First-principles data

PBEsol gives HfMoTe4 (P-6m2) an electronic DOS in a window of about ±0.2 eV centered on the Fermi energy of 0.304 states/eV per atom.